chalcopyrite CdGeAs2 in I-42d, No. 122, Ir substitutional on Ge (Ir_Ge), 1 of 8 replaced by r²SCAN => lattice constant a 5.987 Å, lattice constant c 11.27 Å, mean distance from the doped site to its 4 nearest neighbours 2.355 Å, change in volume per atom -0.017 %
Pb3CdSn2Se6 in P1 by r²SCAN => lattice constant a 4.277 Å, lattice constant b 7.463 Å, lattice constant c 11.35 Å
Mg3In2O6 in R3m by r²SCAN => lattice constant a 3.428 Å, lattice constant c 41.32 Å
PdNiGe in P4/nmm, No. 129, As substitutional on Ni (As_Ni), 1 of 8 replaced by r²SCAN => lattice constant a 3.638 Å, lattice constant c 6.332 Å, mean distance from the doped site to its 8 nearest neighbours 2.574 Å, change in volume per atom 3.494 %
In4Al2N3P3 in Cm, No. 8, Se substitutional on P (Se_P) (next to 2 Al and 2 In), 1 of 9 replaced by r²SCAN => lattice constant a 6.449 Å, lattice constant b 11.16 Å, lattice constant c 6.187 Å, mean distance from the doped site to its 4 nearest neighbours 2.525 Å, change in volume per atom 1.167 %
TaW3S2Se6 in Pmm2, No. 25 by r2SCAN+rVV10 => lattice constant a 3.309 Å, lattice constant b 12.86 Å, lattice constant c 5.733 Å
K2ScTlI6 in R3, No. 146, Br substitutional on I (Br_I) (site 2 of 2), 1 of 24 replaced by HSE => lattice constant a 8.526 Å, lattice constant c 21.82 Å, mean distance from the doped site to its nearest neighbour 2.647 Å, change in volume per atom -0.723 %
La2Ir4InGa3 in P-4m2, No. 115, Ru substitutional on Ir (Ru_Ir) (site 1 of 3), 25% Ru substitution by r²SCAN => lattice constant a 4.387 Å, lattice constant c 10.25 Å, mean distance from the doped site to its 4 nearest neighbours 2.492 Å, change in volume per atom 0.376 %
Zr2Ir6B in P4/mmm, No. 123, Sc substitutional on Zr (Sc_Zr), 1 of 8 replaced by r²SCAN => lattice constant a 4.077 Å, lattice constant c 7.958 Å, mean distance from the doped site to its 12 nearest neighbours 2.865 Å, change in volume per atom -0.291 %
Mg2Cd2SeTe3 in Pmm2, No. 25 by HSE => lattice constant a 4.534 Å, lattice constant b 9.072 Å, lattice constant c 6.346 Å
NaLiPo in P4/nmm, P substituting for Po, 1 in 8 by r²SCAN => lattice constant a 4.547 Å, lattice constant c 7.520 Å, mean distance from the doped site to its 9 nearest neighbours 2.896 Å, change in volume per atom -4.294 %
WCo5 in P-62m, No. 189, Ta substitutional on W (Ta_W), 1 of 6 replaced by GGA-PBEsol => lattice constant a 4.362 Å, lattice constant c 3.991 Å, mean distance from the doped site to its 12 nearest neighbours 2.539 Å, change in volume per atom 0.468 %